When the Sr2MgS3(10-10) surface (space group P-3m1) (film 3.5 angstroms in thickness) is calculated with HSE06 hybrid DFT, the nearest-neighbor distance averaged over all atoms is 2.660 Å, the film thickness t from the outermost nuclear positions is 2.821 Å and the separation of the closest pair of atoms is 2.610 Å. When the PtPd2Te3Se3(11-20) surface (space group P3m1) (film 3.9 angstroms in thickness) is calculated with r2SCAN meta-GGA, the nearest-neighbor distance averaged over all atoms is 2.514 Å, the film thickness t from the outermost nuclear positions is 3.188 Å and the separation of the closest pair of atoms is 2.445 Å. When the SrSn2Te3(11-20) surface (space group P-3m1) (film 11.3 angstroms in thickness) is calculated with HSE06 hybrid DFT, the nearest-neighbor distance averaged over all atoms is 3.092 Å, the film thickness t from the outermost nuclear positions is 9.179 Å and the separation of the closest pair of atoms is 2.991 Å. When the (010) surface of ScCuGa2 (space group Cmcm) (9.6 Å film) is calculated with r2SCAN meta-GGA, the nearest-neighbor distance averaged over all atoms is 2.570 Å, the film thickness t from the outermost nuclear positions is 7.786 Å and the separation of the closest pair of atoms is 2.510 Å. When the Fe2CoNi(11-20) surface (space group R3m) (film 6.2 angstroms in thickness) is calculated with r2SCAN meta-GGA (remark: doubtful: the cells may differ in a second way, such as a distortion that only some of them made, so their differences needn't come from the stated change), the nearest-neighbor distance averaged over all atoms is 2.377 Å, the film thickness t from the outermost nuclear positions is 5.163 Å and the separation of the closest pair of atoms is 2.264 Å. When the YbRu2Si2(100) surface (space group I4/mmm) (film 8.3 angstroms in thickness) is calculated with r2SCAN meta-GGA, the nearest-neighbor distance averaged over all atoms is 2.492 Å, the film thickness t from the outermost nuclear positions is 6.236 Å and the separation of the closest pair of atoms is 2.326 Å. We ran r2SCAN meta-GGA on the In4NP3(11-20) surface (space group P3m1) (film 6.0 angstroms in thickness) and found that its nearest-neighbor distance averaged over all atoms is 2.368 Å, its film thickness t from the outermost nuclear positions is 4.643 Å and its separation of the closest pair of atoms is 2.063 Å. When the Mg5CdS6(010) surface (space group C2/m) (film 16.6 angstroms in thickness) is calculated with HSE06 hybrid DFT, the nearest-neighbor distance averaged over all atoms is 2.532 Å, the film thickness t from the outermost nuclear positions is 15.03 Å and the separation of the closest pair of atoms is 2.442 Å. When a slab model of the (010) surface of MgSc3Zn (~10 Å thick ({001} of the parent tetragonal lattice), outermost Sc replaced by Li) is calculated with DFT (PBEsol), the nearest-neighbor distance averaged over all atoms is 2.839 Å, the height difference Δz between the highest and lowest atoms is 6.915 Å and the substituent–host NN distance in the slab is 2.798 Å. We ran r2SCAN meta-GGA on the Hf2Mo3Ge4(100) surface (space group P21/c) (film 12.8 angstroms in thickness) and found that its nearest-neighbor distance averaged over all atoms is 2.580 Å, its film thickness t from the outermost nuclear positions is 11.80 Å and its separation of the closest pair of atoms is 2.482 Å. When a slab model of the (010) surface of TiTaO4 (roughly 11 angstroms thick, using the ordered phase's crystallographic axes, outermost oxygen atoms replaced by sulfur) is calculated with DFT (PBEsol), the nearest-neighbor distance averaged over all atoms is 1.982 Å, the height difference Δz between the highest and lowest atoms is 11.37 Å and the substituent–host NN distance in the slab is 2.250 Å. We ran DFT (PBEsol) on the U2N2Te(101) surface (space group I4/mmm) (film 7.3 angstroms in thickness) and found that its nearest-neighbor distance averaged over all atoms is 2.337 Å, its film thickness t from the outermost nuclear positions is 5.723 Å and its separation of the closest pair of atoms is 2.082 Å. We ran r2SCAN meta-GGA on the Y3Ru2Ge4(010) surface (space group C2/m) (film 4.3 angstroms in thickness) and found that its nearest-neighbor distance averaged over all atoms is 2.539 Å, its film thickness t from the outermost nuclear positions is 2.520 Å and its separation of the closest pair of atoms is 2.386 Å. When the Y3PtGa3Sn2(10-10) surface (space group P-62m) (film 12.5 angstroms in thickness) is calculated with r2SCAN meta-GGA, the nearest-neighbor distance averaged over all atoms is 2.787 Å, the film thickness t from the outermost nuclear positions is 10.90 Å and the separation of the closest pair of atoms is 2.582 Å. When the La4AgAl(110) surface (space group P4/mmm) (film 8.2 angstroms in thickness) is calculated with r2SCAN meta-GGA, the nearest-neighbor distance averaged over all atoms is 3.182 Å, the film thickness t from the outermost nuclear positions is 5.825 Å and the separation of the closest pair of atoms is 3.132 Å. We ran DFT (PBEsol) on the (10-10) surface of MnIr3Al2 (space group P-3m1) (7.3 Å film) and found that its nearest-neighbor distance averaged over all atoms is 2.486 Å, its film thickness t from the outermost nuclear positions is 5.938 Å and its separation of the closest pair of atoms is 2.412 Å. When the BaZnSn(11-20) surface (space group P63/mmc) (film 4.6 angstroms in thickness) is calculated with r2SCAN meta-GGA, the nearest-neighbor distance averaged over all atoms is 2.834 Å, the film thickness t from the outermost nuclear positions is 2.412 Å and the separation of the closest pair of atoms is 2.545 Å. We ran HSE06 hybrid DFT on the HgZnTe2(100) surface (space group Pmn21) (film 6.6 angstroms in thickness) and found that its nearest-neighbor distance averaged over all atoms is 2.661 Å, its film thickness t from the outermost nuclear positions is 4.991 Å and its separation of the closest pair of atoms is 2.599 Å. We ran HSE06 hybrid DFT on the BeP2(001) surface (space group P21/c) (film 6.9 angstroms in thickness) and found that its nearest-neighbor distance averaged over all atoms is 2.083 Å, its film thickness t from the outermost nuclear positions is 6.032 Å and its separation of the closest pair of atoms is 2.044 Å. We ran HSE06 hybrid DFT on the Sr2La2O5(001) surface (space group Cmce) (film 10.2 angstroms in thickness) and found that its nearest-neighbor distance averaged over all atoms is 2.335 Å, its film thickness t from the outermost nuclear positions is 8.973 Å and its separation of the closest pair of atoms is 2.277 Å. We ran DFT (PBEsol) on the (110) surface of CdHg2Te3 (space group F222) (6.0 Å film) and found that its nearest-neighbor distance averaged over all atoms is 2.697 Å, its film thickness t from the outermost nuclear positions is 6.338 Å and its separation of the closest pair of atoms is 2.661 Å. We ran HSE06 hybrid DFT on the Be2ZnSe3(010) surface (space group Cc) (film 11.3 angstroms in thickness) and found that its nearest-neighbor distance averaged over all atoms is 2.232 Å, its film thickness t from the outermost nuclear positions is 9.649 Å and its separation of the closest pair of atoms is 2.139 Å. We ran HSE06 hybrid DFT on the (010) surface of NaAlSe2 (space group C2/c) (13.2 Å film) and found that its nearest-neighbor distance averaged over all atoms is 2.540 Å, its film thickness t from the outermost nuclear positions is 11.78 Å and its separation of the closest pair of atoms is 2.393 Å. We ran r2SCAN meta-GGA on the (110) surface of Ag4Cu (space group I4/m) (13.4 Å film) and found that its nearest-neighbor distance averaged over all atoms is 2.753 Å, its film thickness t from the outermost nuclear positions is 12.30 Å and its separation of the closest pair of atoms is 2.696 Å. When a slab model of the (11-20) surface of Mn2FeCo (thickness of about 7 Å, with substitution of the outermost Mn by Ti) is calculated with DFT (PBEsol) (remark: doubtful), the nearest-neighbor distance averaged over all atoms is 2.346 Å, the height difference Δz between the highest and lowest atoms is 6.669 Å and the substituent–host NN distance in the slab is 2.300 Å. When the (010) surface of Sc2PtPdGa4 (space group Amm2) (6.3 Å film) is calculated with r2SCAN meta-GGA, the nearest-neighbor distance averaged over all atoms is 2.606 Å, the film thickness t from the outermost nuclear positions is 4.491 Å and the separation of the closest pair of atoms is 2.514 Å. We ran DFT (PBEsol) on the (110) surface of LiBi (space group P4/mmm) (21.3 Å film) and found that its nearest-neighbor distance averaged over all atoms is 3.081 Å, its film thickness t from the outermost nuclear positions is 18.51 Å and its separation of the closest pair of atoms is 3.017 Å. When the Cd4ZnSe2Te3(11-20) surface (space group R3m) (film 6.6 angstroms in thickness) is calculated with r2SCAN meta-GGA, the nearest-neighbor distance averaged over all atoms is 2.627 Å, the film thickness t from the outermost nuclear positions is 5.120 Å and the separation of the closest pair of atoms is 2.382 Å. When the CsHgTlCl6(11-20) surface (space group P312) (film 3.4 angstroms in thickness) is calculated with r2SCAN meta-GGA, the nearest-neighbor distance averaged over all atoms is 2.524 Å, the film thickness t from the outermost nuclear positions is 3.639 Å and the separation of the closest pair of atoms is 2.314 Å. We ran r2SCAN meta-GGA on the MgIrO4(001) surface (space group P21/c) (film 7.5 angstroms in thickness) and found that its nearest-neighbor distance averaged over all atoms is 1.902 Å, its film thickness t from the outermost nuclear positions is 6.683 Å and its separation of the closest pair of atoms is 1.798 Å. We ran DFT (PBEsol) on a slab model of the (001) surface of HfNb6Mo2 (roughly 9 angstroms thick, using the ordered phase's crystallographic axes, outermost niobium atoms replaced by tantalum) and found that its nearest-neighbor distance averaged over all atoms is 2.684 Å, its height difference Δz between the highest and lowest atoms is 7.769 Å and its substituent–host NN distance in the slab is 2.551 Å. We ran r2SCAN meta-GGA on the VAu8(001) surface (space group I4/mmm) (film 6.0 angstroms in thickness) (remark: not the ground state) and found that its nearest-neighbor distance averaged over all atoms is 2.834 Å, its film thickness t from the outermost nuclear positions is 3.981 Å and its separation of the closest pair of atoms is 2.765 Å.